First-principles data

With r2SCAN, we obtain for orthorhombic Pt3Ni2 in Immm, no. 71 a crystallographic density Dx of 17.11 g/cm^3, a formation energy with respect to competing phases of 25 meV atom⁻¹, a cohesive energy per atom of 5.37 eV per atom and a total DOS at the Fermi energy of 0.87 per eV per atom. With PBEsol, we obtain for tetragonal Al2RhFe(110) in P4/mmm, no. 123 a surface energy per unit area of 2.4 J m⁻².